Relaxed structures from a DFT study of these cases:
- N on Si's site with added H near the interface of SiO2 on Si0.75Ge0.25(001) strained to Si
- N on Si's site near the interface of SiO2 on Si0.75Ge0.25(001) strained to Si

They can include metastable forms and reference structures, such as a clean host or a free molecule. Learned potentials proposed many of the starting structures, and made any amorphous part.

A periodic cell (Ge20H6NO69Si112, charge +1), relaxed in HSE06:
208
Lattice="10.8886 0 0 0 10.8886 0 0.5327 0.1803 30.2467" pbc="T T T"
O 2.827 8.188 0.204
O 8.325 2.711 0.3
Si 4.425 4.116 0.639
Si 1.673 7.088 0.633
Si 1.299 1.266 0.729
Si 3.95 9.309 0.665
Si 7.252 1.557 0.789
Si 7.476 7.374 0.808
Si 9.166 9.105 0.78
Si 9.449 3.774 0.875
Si 2.837 5.408 1.873
Si 2.827 0.022 2.006
Si 8.334 5.519 2.017
Si 0.105 8.188 2.005
Si 5.595 8.195 1.977
Si 5.681 2.762 2.074
Si 8.296 10.844 2.124
Si 0.057 2.59 2.199
Si 1.515 4.057 3.336
Si 4.213 6.77 3.288
Si 4.213 1.398 3.354
Si 6.999 4.142 3.424
Si 9.706 6.803 3.428
Si 1.474 9.54 3.378
Si 6.859 9.545 3.439
Si 9.616 1.273 3.543
Si 2.878 2.755 4.743
Si 2.877 8.161 4.681
Si 8.315 2.75 4.802
Ge 0.156 5.391 4.792
Ge 5.535 5.44 4.771
Si 8.294 8.19 4.754
Ge 5.51 10.904 4.818
Ge 0.12 10.812 4.866
Ge 1.511 1.387 6.179
Ge 6.934 1.408 6.201
Si 9.665 4.041 6.211
Si 4.193 4.076 6.187
Ge 1.549 6.822 6.163
Ge 6.93 6.837 6.183
Si 4.15 9.491 6.169
Si 9.605 9.487 6.233
Si 8.304 5.422 7.536
Si 11.001 8.145 7.547
Si 11.006 2.702 7.604
Si 5.551 2.755 7.572
Si 2.884 5.441 7.585
Si 5.52 8.188 7.574
Si 2.835 10.861 7.554
Si 8.29 10.902 7.594
Si 4.178 1.376 8.875
Si 1.515 4.058 8.912
Si 6.958 4.081 8.92
Si 9.646 6.787 8.89
Si 1.464 9.499 8.909
Si 6.904 9.537 8.915
Si 9.627 1.371 9.006
Si 4.192 6.827 8.99
Si 8.287 8.157 10.219
Si 2.883 2.728 10.277
Ge 5.612 5.429 10.338
Ge 11 5.4 10.274
Si 2.787 8.193 10.34
Ge 5.508 10.914 10.281
Si 8.292 2.798 10.368
Ge 10.983 10.8 10.354
Ge 1.52 1.357 11.675
Ge 6.867 1.429 11.714
Si 4.217 4.064 11.693
Si 9.56 9.394 11.719
Si 4.138 9.565 11.685
Si 9.665 4.156 11.788
Ge 1.415 6.777 11.768
Ge 7.031 6.845 11.755
Si 11.022 2.71 13.026
Si 5.537 8.23 12.972
Si 8.199 10.816 12.967
Si 2.911 5.428 13.054
Si 2.805 10.864 13.126
Si 5.549 2.821 13.166
Si 10.719 7.928 13.211
Si 8.501 5.647 13.28
Si 9.586 1.283 14.215
Si 1.331 9.369 14.346
Si 1.51 4.081 14.35
Si 4.263 6.882 14.352
N 9.589 6.85 14.396
Si 6.925 9.447 14.378
Si 4.159 1.402 14.541
Si 7.02 4.209 14.52
Ge 10.978 5.555 15.614
Si 8.475 8.034 15.552
Si 10.887 10.792 15.575
Si 8.347 2.632 15.663
Si 2.837 8.19 15.678
Ge 5.594 10.87 15.847
Si 2.979 2.978 15.924
Ge 5.752 5.763 15.852
O 1.007 0.969 16.289
Si 10.012 3.734 16.846
Si 4.17 4.594 17.045
Si 1.787 6.645 17.045
Si 9.446 9.677 16.985
Si 7.285 1.109 17.095
Si 4.015 9.592 17.092
Si 0.75 2.118 17.404
O 2.279 2.666 17.429
Ge 7.077 7.153 17.403
O 2.906 5.555 17.521
O 8.294 10.748 17.479
H 3.103 10.512 17.826
H 9.589 4.162 18.184
O 4.992 3.95 18.29
O 9.937 8.885 18.322
O 6.8 1.979 18.388
O 1.073 7.201 18.379
Si 5.468 8.571 18.569
O 11.034 1.392 18.71
Si 6.296 3.373 19.056
O 7.522 4.444 19.095
Si 10.611 7.65 19.137
O 9.608 6.374 19.202
Si 8.025 5.976 19.366
O 5.988 9.884 19.413
O 4.931 7.502 19.7
Si 10.854 1.326 20.32
O 5.816 3.092 20.549
O 11.038 8.188 20.59
O 9.283 1.267 20.74
O 0.645 10.83 20.834
O 0.657 2.655 20.874
O 7.757 6.271 20.944
Si 5.639 10.431 20.911
O 4.621 0.79 20.956
O 3.24 2.979 21.224
Si 4.635 7.655 21.303
Si 4.693 2.339 21.431
Si 10.905 9.502 21.526
O 1.595 4.995 21.62
O 3.108 7.227 21.59
O 7.01 10.941 21.561
O 4.935 9.2 21.695
Si 8.566 0.291 21.834
Si 1.772 3.378 21.784
O 9.322 9.753 21.76
O 5.579 6.708 22.191
Si 7.054 6.097 22.406
Si 2.36 6.116 22.501
O 6.973 4.545 22.862
O 0.749 9.257 22.93
O 5.21 2.515 22.95
O 8.734 0.928 23.295
O 1.502 2.847 23.277
O 3.468 5.293 23.339
O 1.383 6.818 23.564
O 7.787 6.938 23.575
Si 6.184 3.485 23.812
H 1.921 3.262 24.036
Si 0.684 8.162 24.118
O 10.059 7.803 24.476
Si 8.084 1.207 24.741
O 7.189 2.549 24.652
O 5.298 4.324 24.872
Si 3.904 5.126 24.876
Si 8.634 7.241 24.926
O 7.184 10.812 25.181
O 1.411 8.742 25.416
O 2.714 4.24 25.539
O 4.071 6.569 25.56
O 9.314 1.47 25.751
O 8.799 5.851 25.753
O 7.963 8.377 25.875
O 5.446 8.823 25.979
Si 6.888 9.556 26.17
H 2.868 10.662 26.164
O 0.762 2.697 26.407
Si 2.152 9.478 26.65
Si 4.534 7.66 26.661
Si 10.155 2.251 26.88
Si 2.034 3.584 26.853
O 9.367 3.633 27.227
Si 8.993 5.216 27.23
O 3.221 8.398 27.257
O 3.139 2.649 27.564
O 5.331 4.148 27.662
O 6.924 10.178 27.675
O 1.625 4.78 27.847
O 5.369 6.832 27.787
O 1.06 9.949 27.754
O 5.368 1.444 28.006
O 7.61 5.411 28.035
O 10.195 6.04 27.965
O 10.34 1.19 28.099
Si 4.584 2.832 28.257
Si 6.032 5.457 28.335
Si 6.16 0.233 28.747
Si 0.587 5.533 28.822
Si 11.028 10.776 28.794
O 9.939 9.765 29.456
O 1.398 6.724 29.554
H 7.731 7.302 29.624
O 5.12 10.199 29.582
O 7.225 0.941 29.728
O 4.42 3.145 29.84
O 10.915 4.471 29.894
O 5.794 5.363 29.944
H 2.402 2.419 30.045
O 1.005 0.365 30.069

A periodic cell (Ge20H6NO69Si112, charge +1), relaxed in HSE06:
208
Lattice="10.8886 0 0 0 10.8886 0 0.5327 0.1803 30.2467" pbc="T T T"
O 2.854 8.165 0.18
O 8.357 2.69 0.284
Si 4.453 4.111 0.649
Si 1.697 7.072 0.616
Si 1.319 1.244 0.721
Si 3.967 9.292 0.651
Si 7.279 1.546 0.783
Si 7.505 7.348 0.788
Si 9.186 9.084 0.766
Si 9.478 3.751 0.862
Si 2.862 5.396 1.862
Si 5.624 8.175 1.947
Si 8.367 5.496 1.996
Si 0.135 8.17 1.983
Si 2.85 10.886 1.992
Si 5.716 2.747 2.068
Si 8.326 10.825 2.105
Si 0.091 2.574 2.186
Si 4.253 1.368 3.329
Si 1.554 4.033 3.317
Si 4.251 6.75 3.265
Si 7.044 4.119 3.409
Si 9.752 6.769 3.397
Si 1.508 9.511 3.36
Si 6.895 9.517 3.41
Si 9.655 1.245 3.522
Si 2.921 2.724 4.711
Ge 5.577 5.417 4.744
Si 2.917 8.135 4.657
Si 8.34 8.155 4.707
Si 8.36 2.723 4.779
Ge 0.201 5.362 4.77
Ge 0.159 10.783 4.843
Ge 5.551 10.875 4.791
Ge 1.564 1.353 6.142
Si 4.242 4.04 6.149
Ge 1.602 6.786 6.136
Ge 6.993 6.805 6.14
Si 4.198 9.458 6.139
Ge 6.983 1.375 6.171
Si 9.721 4.003 6.184
Si 9.647 9.438 6.189
Si 5.598 2.722 7.538
Si 2.943 5.4 7.549
Si 8.362 5.39 7.498
Si 0.157 8.104 7.507
Si 5.587 8.153 7.522
Si 2.885 10.829 7.519
Si 8.34 10.851 7.545
Si 0.177 2.658 7.57
Si 4.225 1.345 8.842
Si 9.699 1.288 8.946
Si 1.572 4.019 8.873
Si 7.022 4.04 8.87
Si 9.701 6.747 8.859
Si 4.29 6.774 8.928
Si 1.519 9.452 8.856
Si 6.948 9.509 8.875
Si 2.938 2.694 10.25
Ge 11.063 5.356 10.235
Si 2.88 8.139 10.234
Si 8.334 8.134 10.169
Si 8.361 2.713 10.267
Ge 5.703 5.392 10.311
Ge 11.047 10.731 10.33
Ge 5.549 10.88 10.25
Ge 1.584 1.305 11.641
Si 4.163 9.52 11.624
Ge 6.936 1.394 11.654
Si 4.301 4.019 11.653
Si 9.708 4.038 11.677
Ge 1.547 6.753 11.654
Ge 7.135 6.807 11.729
Si 9.634 9.304 11.693
Si 5.544 8.163 12.898
Si 8.297 10.808 12.907
Si 11.085 2.658 12.982
Si 2.981 5.379 12.994
Si 5.637 2.791 13.141
Si 10.837 7.772 13.101
Si 2.839 10.8 13.113
Si 8.677 5.564 13.162
N 9.961 6.492 14.025
Si 9.605 1.296 14.21
Si 6.831 9.553 14.219
Si 1.628 3.986 14.296
Si 4.259 6.882 14.322
Si 1.291 9.339 14.299
Si 7.096 4.26 14.443
Si 4.234 1.356 14.515
Ge 11.038 5.51 15.38
Si 8.374 2.702 15.621
Si 2.823 8.216 15.628
Si 10.823 10.748 15.573
Ge 5.744 5.745 15.801
Si 3.049 2.916 15.912
Ge 5.67 10.876 15.967
Si 7.688 8.701 16.118
O 0.954 0.895 16.326
Si 10.081 3.778 16.768
Si 1.696 6.649 16.9
Si 4.122 4.631 17.017
Si 3.922 9.654 17.076
Si 7.315 1.318 17.159
Si 9.31 9.953 17.174
Si 0.755 2.102 17.393
O 2.307 2.594 17.386
O 2.817 5.567 17.408
Ge 6.728 7.166 17.581
H 2.996 10.653 17.669
O 8.467 0.334 17.796
H 9.606 4.302 18.061
O 0.926 7.222 18.207
O 6.633 2.185 18.34
O 4.889 4.18 18.381
O 9.874 9.018 18.378
Si 5.165 8.589 18.701
O 11.088 1.439 18.751
Si 6.19 3.543 19.094
O 7.458 4.567 19.132
Si 10.561 7.724 19.083
O 9.498 6.496 19.18
Si 7.942 6.096 19.425
O 5.843 9.862 19.49
O 4.585 7.592 19.853
Si 10.861 1.343 20.35
O 11.088 8.209 20.523
O 5.75 3.187 20.581
O 9.286 1.257 20.751
O 0.615 2.68 20.944
O 0.66 10.848 20.866
O 4.62 0.842 21.01
O 7.691 6.385 20.998
Si 5.596 10.453 20.991
O 3.196 3.004 21.272
Si 4.66 2.394 21.47
Si 4.498 7.735 21.475
Si 10.928 9.488 21.509
O 7.017 10.922 21.555
O 1.555 5.022 21.689
O 9.339 9.729 21.737
Si 8.576 0.265 21.832
Si 1.734 3.402 21.845
O 4.893 9.265 21.843
O 2.989 7.335 21.854
O 5.5 6.746 22.25
Si 6.988 6.16 22.454
Si 2.279 6.114 22.638
O 6.952 4.595 22.87
O 0.76 9.186 22.907
O 5.195 2.561 22.982
O 8.739 0.883 23.302
O 1.476 2.865 23.338
O 3.429 5.276 23.401
O 7.723 6.989 23.626
O 1.268 6.74 23.718
Si 6.194 3.516 23.826
H 1.933 3.252 24.089
Si 0.639 8.164 24.154
O 9.992 7.901 24.5
O 7.214 2.56 24.623
Si 8.082 1.198 24.737
O 5.329 4.354 24.902
Si 3.91 5.113 24.924
Si 8.599 7.274 24.96
O 7.159 10.818 25.182
O 1.389 8.782 25.419
O 2.749 4.184 25.572
O 4.051 6.562 25.598
O 9.305 1.459 25.756
O 8.813 5.871 25.752
O 7.923 8.379 25.933
O 5.414 8.839 25.991
Si 6.857 9.57 26.183
H 2.886 10.668 26.168
O 0.759 2.675 26.42
Si 4.516 7.668 26.684
Si 2.148 9.498 26.653
Si 10.144 2.245 26.884
Si 2.03 3.557 26.876
O 9.363 3.635 27.211
Si 8.989 5.218 27.225
O 3.197 8.402 27.269
O 3.117 2.628 27.618
O 5.287 4.166 27.67
O 6.915 10.195 27.678
O 1.616 4.786 27.823
O 5.361 6.848 27.809
O 1.062 9.98 27.751
O 5.376 1.462 28.005
O 7.591 5.401 28.006
O 10.181 6.035 27.982
O 10.316 1.194 28.112
Si 4.575 2.835 28.276
Si 6.021 5.462 28.336
Si 6.157 0.247 28.75
Si 0.589 5.528 28.816
Si 11.018 10.78 28.797
O 9.941 9.746 29.44
O 1.409 6.714 29.542
H 7.772 7.274 29.602
O 5.115 10.209 29.572
O 7.231 0.94 29.727
O 4.44 3.135 29.861
O 10.944 4.447 29.88
O 5.815 5.357 29.948
H 2.428 2.377 30.022
O 0.985 0.357 30.081

A periodic cell (Ge20H6NO69Si112, net moment 1 μB), relaxed in HSE06:
208
Lattice="10.8886 0 0 0 10.8886 0 0.5327 0.1803 30.2467" pbc="T T T"
O 2.802 8.206 0.194
O 8.303 2.729 0.289
Si 4.396 4.128 0.644
Si 1.648 7.105 0.626
Si 1.276 1.286 0.728
Si 3.928 9.325 0.659
Si 7.232 1.574 0.785
Si 7.447 7.397 0.801
Si 9.142 9.124 0.775
Si 9.424 3.794 0.866
Si 2.808 5.426 1.871
Si 2.807 0.044 1.999
Si 8.306 5.542 2.006
Si 0.08 8.208 1.997
Si 5.568 8.216 1.977
Si 5.659 2.778 2.073
Si 8.273 10.864 2.12
Si 10.919 2.612 2.194
Si 1.483 4.082 3.336
Si 4.183 6.792 3.287
Si 4.186 1.422 3.352
Si 6.973 4.167 3.419
Si 9.671 6.831 3.419
Si 1.447 9.563 3.37
Si 6.83 9.571 3.435
Si 9.588 1.298 3.542
Si 2.85 2.779 4.742
Si 2.845 8.185 4.679
Ge 5.481 0.042 4.816
Si 8.287 2.778 4.8
Ge 0.119 5.422 4.783
Ge 5.509 5.464 4.769
Si 8.262 8.218 4.754
Ge 0.096 10.836 4.863
Ge 1.483 1.414 6.18
Ge 6.901 1.439 6.198
Si 4.164 4.103 6.187
Si 9.633 4.079 6.207
Ge 1.506 6.852 6.158
Ge 6.895 6.868 6.184
Si 4.116 9.521 6.164
Si 9.572 9.519 6.231
Si 8.27 5.457 7.54
Si 10.964 8.178 7.549
Si 8.258 0.052 7.593
Si 10.978 2.743 7.593
Si 5.522 2.783 7.577
Si 2.841 5.468 7.574
Si 5.478 8.219 7.573
Si 2.808 10.889 7.559
Si 4.152 1.403 8.886
Si 1.492 4.079 8.917
Si 6.919 4.12 8.925
Si 9.613 6.819 8.898
Si 1.427 9.534 8.911
Si 6.869 9.571 8.906
Si 9.592 1.434 8.992
Si 4.127 6.863 8.977
Si 8.243 8.196 10.217
Si 2.859 2.749 10.297
Ge 10.977 5.424 10.269
Ge 5.535 5.465 10.312
Ge 5.484 10.941 10.293
Ge 10.949 10.873 10.325
Si 8.273 2.857 10.38
Si 2.728 8.215 10.356
Ge 1.486 1.388 11.696
Ge 6.852 1.473 11.713
Si 4.184 4.098 11.714
Ge 6.941 6.866 11.706
Si 9.535 9.479 11.666
Si 4.094 9.593 11.684
Si 9.64 4.222 11.815
Ge 1.349 6.802 11.797
Si 5.492 8.262 12.971
Si 8.181 10.865 12.971
Si 11.01 2.762 13.055
Si 2.864 5.449 13.089
Si 2.77 10.871 13.148
Si 5.552 2.862 13.182
Si 8.44 5.77 13.235
Si 10.595 7.99 13.16
N 9.296 7.128 14.13
Si 9.604 1.298 14.236
Si 1.308 9.311 14.327
Si 1.55 4.044 14.425
Si 4.25 6.888 14.368
Si 6.858 9.517 14.373
Si 4.167 1.419 14.547
Si 7.075 4.24 14.514
Si 8.416 8.1 15.431
Si 10.913 10.757 15.553
Si 8.39 2.645 15.704
Si 2.781 8.117 15.717
Ge 5.774 5.757 15.837
Ge 11.153 5.327 15.92
Ge 5.561 10.892 15.87
Si 3.03 2.962 15.955
O 1.11 0.842 16.292
Si 9.452 9.633 16.924
Si 10.095 3.539 17.024
Si 7.315 1.081 17.095
Si 4.253 4.569 17.081
Si 3.987 9.56 17.078
Si 1.887 6.517 17.183
Si 0.845 1.947 17.446
O 2.344 2.578 17.448
Ge 7.104 7.17 17.363
O 8.317 10.709 17.46
O 3.122 5.582 17.72
H 3.099 10.455 17.869
O 9.988 8.821 18.243
O 5.101 3.851 18.265
O 6.913 1.919 18.443
H 9.685 3.87 18.399
O 1.174 7.178 18.484
Si 5.471 8.545 18.533
O 0.353 1.161 18.77
Si 6.396 3.327 19.062
O 7.589 4.431 19.089
Si 10.656 7.629 19.122
O 9.655 6.347 19.188
Si 8.066 5.976 19.33
O 5.99 9.865 19.384
O 4.931 7.498 19.692
Si 10.951 1.248 20.352
O 5.898 3.078 20.562
O 11.011 8.189 20.593
O 9.362 1.211 20.72
O 0.714 2.622 20.858
O 7.783 6.269 20.92
Si 5.669 10.417 20.878
O 4.664 0.787 20.951
O 0.716 10.797 20.991
O 3.303 2.985 21.196
Si 4.651 7.656 21.289
Si 4.751 2.336 21.416
O 7.052 10.922 21.514
O 1.638 4.976 21.608
O 3.124 7.234 21.617
Si 10.921 9.456 21.585
O 4.966 9.197 21.687
Si 8.6 0.278 21.818
Si 1.829 3.358 21.755
O 9.345 9.734 21.832
O 5.596 6.701 22.171
Si 7.075 6.099 22.374
Si 2.394 6.092 22.5
O 5.239 2.519 22.95
O 6.997 4.552 22.86
O 0.758 9.163 22.983
O 8.727 0.962 23.265
O 1.573 2.823 23.253
O 3.514 5.273 23.33
O 1.412 6.739 23.597
O 7.793 6.944 23.558
Si 6.208 3.494 23.808
H 1.987 3.253 24.005
Si 0.698 8.069 24.161
O 10.078 7.701 24.522
Si 8.097 1.216 24.72
O 7.208 2.562 24.662
O 5.325 4.326 24.88
Si 3.931 5.125 24.872
Si 8.614 7.215 24.926
O 7.2 10.817 25.166
O 2.733 4.249 25.54
O 1.408 8.651 25.469
O 4.085 6.572 25.555
O 9.335 1.463 25.726
O 8.715 5.824 25.764
O 7.971 8.383 25.86
O 5.456 8.829 25.964
H 2.842 10.622 26.131
Si 6.897 9.564 26.155
O 0.764 2.714 26.391
Si 4.556 7.661 26.655
Si 2.152 9.442 26.663
Si 2.037 3.596 26.845
Si 10.162 2.247 26.862
O 9.359 3.617 27.219
Si 8.973 5.196 27.233
O 3.252 8.395 27.275
O 3.13 2.654 27.563
O 5.32 4.154 27.666
O 6.919 10.191 27.66
O 1.622 4.788 27.843
O 5.404 6.835 27.771
O 1.074 9.934 27.771
O 10.188 6.035 27.929
O 5.356 1.45 28.002
O 10.354 1.183 28.075
O 7.614 5.377 28.082
Si 4.572 2.838 28.26
Si 6.031 5.454 28.345
Si 6.151 0.239 28.739
Si 0.573 5.542 28.808
Si 11.029 10.774 28.792
O 9.925 9.775 29.446
O 1.375 6.739 29.54
H 7.695 7.336 29.616
O 5.111 10.202 29.57
O 7.213 0.952 29.72
O 4.403 3.152 29.84
O 10.889 4.487 29.878
O 5.762 5.378 29.948
H 2.368 2.438 30.035
O 0.991 0.375 30.069

A periodic cell (Ge20H6NO69Si112, charge -1), relaxed in HSE06:
208
Lattice="10.8886 0 0 0 10.8886 0 0.5327 0.1803 30.2467" pbc="T T T"
O 2.798 8.208 0.191
O 8.299 2.73 0.287
Si 4.394 4.129 0.648
Si 1.645 7.107 0.628
Si 1.274 1.292 0.73
Si 3.925 9.328 0.66
Si 7.228 1.576 0.788
Si 7.443 7.403 0.802
Si 9.141 9.129 0.777
Si 9.419 3.797 0.869
Si 2.805 5.428 1.873
Si 2.803 0.047 2
Si 8.302 5.546 2.007
Si 0.077 8.211 1.999
Si 5.564 8.22 1.98
Si 5.656 2.781 2.076
Si 8.27 10.867 2.123
Si 10.914 2.614 2.196
Si 1.478 4.085 3.341
Si 4.179 6.795 3.291
Si 4.182 1.425 3.356
Si 6.97 4.171 3.422
Si 9.665 6.836 3.421
Si 1.444 9.567 3.373
Si 6.826 9.576 3.439
Si 9.584 1.302 3.547
Si 2.845 2.783 4.747
Si 2.84 8.19 4.684
Ge 5.477 0.047 4.821
Si 8.283 2.783 4.805
Ge 0.113 5.43 4.786
Ge 5.505 5.468 4.775
Si 8.258 8.223 4.759
Ge 0.093 10.841 4.868
Ge 1.48 1.418 6.188
Ge 6.896 1.446 6.204
Si 4.159 4.108 6.193
Si 9.627 4.088 6.211
Ge 1.498 6.86 6.164
Ge 6.891 6.874 6.192
Si 4.112 9.526 6.169
Si 9.568 9.525 6.237
Si 8.255 0.06 7.599
Si 5.518 2.789 7.586
Si 10.976 2.754 7.595
Si 2.831 5.473 7.576
Si 8.264 5.462 7.55
Si 5.472 8.224 7.58
Si 10.96 8.187 7.559
Si 2.806 10.893 7.569
Si 4.15 1.408 8.898
Si 1.491 4.083 8.927
Si 6.91 4.127 8.938
Si 9.609 6.825 8.907
Si 1.421 9.546 8.925
Si 6.865 9.577 8.911
Si 9.588 1.451 8.993
Si 4.111 6.87 8.978
Si 8.237 8.204 10.223
Si 2.857 2.752 10.314
Ge 10.976 5.429 10.279
Ge 5.508 5.468 10.314
Ge 5.484 10.946 10.304
Ge 10.948 10.903 10.33
Si 8.274 2.868 10.392
Si 2.718 8.216 10.369
Ge 1.48 1.41 11.726
Ge 6.856 1.479 11.723
Si 4.173 4.102 11.739
Ge 6.916 6.869 11.693
Si 9.537 9.503 11.654
Si 4.088 9.598 11.691
Si 9.643 4.23 11.832
Ge 1.346 6.799 11.816
Si 5.485 8.266 12.977
Si 8.189 10.873 12.982
Si 11.03 2.803 13.102
Si 2.837 5.428 13.127
Si 10.582 8.012 13.139
Si 5.561 2.867 13.195
Si 8.418 5.788 13.213
Si 2.764 10.87 13.16
N 9.188 7.231 14.002
Si 9.616 1.311 14.243
Si 1.315 9.29 14.335
Si 4.239 6.889 14.368
Si 6.853 9.526 14.378
Si 1.494 4.113 14.543
Si 7.103 4.238 14.526
Si 4.167 1.425 14.552
Si 8.412 8.103 15.406
Si 10.921 10.747 15.548
Si 8.442 2.662 15.74
Si 2.75 8.065 15.742
Ge 10.963 5.527 15.849
Ge 5.771 5.748 15.827
Si 3.022 2.961 15.948
Ge 5.558 10.896 15.877
O 1.13 0.803 16.303
Si 9.457 9.613 16.907
Si 10.195 3.589 17
Si 7.339 1.077 17.088
Si 4.259 4.551 17.078
Si 3.978 9.534 17.062
Si 1.838 6.394 17.172
Ge 7.111 7.161 17.346
Si 0.864 1.938 17.433
O 2.38 2.536 17.452
O 8.327 10.693 17.458
O 3.142 5.553 17.742
H 3.109 10.422 17.882
O 5.131 3.832 18.249
O 10.007 8.802 18.225
H 9.745 3.828 18.39
O 6.933 1.893 18.456
O 1.197 7.131 18.495
Si 5.473 8.528 18.513
O 0.378 1.153 18.77
Si 6.42 3.31 19.049
O 7.613 4.411 19.09
Si 10.678 7.605 19.097
O 9.662 6.337 19.2
Si 8.075 5.965 19.309
O 5.992 9.849 19.376
O 4.939 7.49 19.693
Si 10.958 1.241 20.34
O 5.91 3.074 20.555
O 11.02 8.181 20.575
O 9.367 1.202 20.711
O 4.668 0.782 20.944
O 0.713 2.61 20.875
O 7.776 6.261 20.906
Si 5.67 10.409 20.861
O 0.716 10.792 20.996
O 3.309 2.983 21.191
Si 4.656 7.655 21.281
Si 4.76 2.333 21.399
O 7.052 10.916 21.508
O 1.64 4.966 21.618
O 3.13 7.231 21.622
Si 10.92 9.442 21.563
O 4.965 9.198 21.684
Si 8.602 0.266 21.799
Si 1.836 3.348 21.753
O 9.343 9.72 21.819
O 5.598 6.708 22.181
Si 7.078 6.1 22.357
Si 2.4 6.087 22.496
O 5.241 2.515 22.94
O 6.999 4.555 22.86
O 0.747 9.149 22.972
O 8.73 0.946 23.254
O 1.596 2.813 23.258
O 3.52 5.268 23.33
O 7.807 6.94 23.546
O 1.421 6.731 23.602
Si 6.21 3.49 23.795
H 2.015 3.25 24.002
Si 0.701 8.064 24.151
O 10.088 7.689 24.541
O 7.213 2.558 24.649
Si 8.101 1.212 24.704
O 5.329 4.313 24.879
Si 3.939 5.121 24.868
Si 8.616 7.21 24.918
O 7.203 10.817 25.166
O 2.74 4.253 25.545
O 1.416 8.66 25.455
O 4.099 6.567 25.554
O 9.34 1.464 25.712
O 8.705 5.821 25.763
O 7.97 8.38 25.852
O 5.457 8.831 25.966
H 2.846 10.627 26.138
Si 6.9 9.564 26.152
O 0.766 2.716 26.388
Si 4.56 7.659 26.652
Si 2.154 9.442 26.656
Si 2.039 3.598 26.844
Si 10.163 2.246 26.852
O 9.358 3.614 27.212
Si 8.97 5.194 27.229
O 3.252 8.391 27.268
O 3.13 2.653 27.563
O 5.32 4.154 27.666
O 6.921 10.191 27.658
O 1.622 4.786 27.845
O 5.407 6.836 27.771
O 1.072 9.929 27.765
O 10.188 6.032 27.923
O 5.356 1.45 28.001
O 10.353 1.179 28.063
O 7.615 5.373 28.084
Si 4.573 2.838 28.26
Si 6.031 5.454 28.347
Si 6.152 0.238 28.739
Si 0.571 5.542 28.808
Si 11.031 10.774 28.787
O 9.928 9.78 29.446
O 1.371 6.74 29.539
H 7.691 7.344 29.616
O 5.109 10.201 29.567
O 7.212 0.952 29.719
O 4.404 3.153 29.84
O 10.882 4.487 29.876
O 5.76 5.379 29.948
H 2.367 2.45 30.043
O 0.999 0.385 30.055
